Simulation summary

When the step along [1-11] on the (110) surface of NiAl [Pm-3m] (unreconstructed, monatomic height) is calculated with r2SCAN+rVV10 on rescaled PBEsol geometries (remark: this method missed its lab check), the ratio of step energies (this one's per length to that of the step along [001]) is 1.46 and the step formation energy per length (extrapolated to an isolated step from terraces 5.8 to 12.9 Å wide) is 148.4 meV/Å.

When the step along [1-11] on the (110) surface of Ta [Im-3m] (unreconstructed, monatomic height) is calculated with RPBE on rescaled PBEsol geometries (remark: the same calculation in r2SCAN+rVV10 missed its lab check), the ratio of step energies (this one's per length to that of the step along [001]) is 1.38 and the step formation energy per length (extrapolated to an isolated step from terraces 6.7 to 14.7 Å wide) is 154.4 meV/Å.

When the B step (close-packed, with a triangular microfacet) on the (111) surface of Al [Fm-3m] (unreconstructed, monatomic height) is calculated with DFT-PBEsol (remark: the same calculation in r2SCAN+rVV10 missed its lab check; not converged with the slab's thickness or the k-mesh; not resolved from 1), the ratio of step energies (this one's per length to that of the A step (close-packed, with a square microfacet)) is 1.04.

We ran DFT-PBEsol on the step along [0-11] (that of faces tilted towards (100)) on the (211) surface of Mo [Im-3m] (unreconstructed, monatomic height) (remark: the same calculation in r2SCAN+rVV10 missed its lab check; not converged with the slab's thickness or the k-mesh; depends on the convention for the terraces' area, here their perpendicular projection) and found that its ratio of step energies (this one's per length to that of the step along [-111]) is 1.52.

When the step along [1-10] on the (110) surface of W [Im-3m] (unreconstructed, monatomic height) is calculated with LDA on rescaled PBEsol geometries (remark: the same calculation in r2SCAN+rVV10 missed its lab check), the ratio of step energies (this one's per length to that of the step along [1-11]) is 1.13 and the step formation energy per length (extrapolated to an isolated step from terraces 4.7 to 14.2 Å wide) is 237.8 meV/Å.